Within r2SCAN, Na2ZnSn5 [I-42d] is found to have an E_f of -0.17 eV per atom.
DyMgB₄ [Cmmm, #65] was studied in r2SCAN, where its bulk modulus B equals 163 GPa.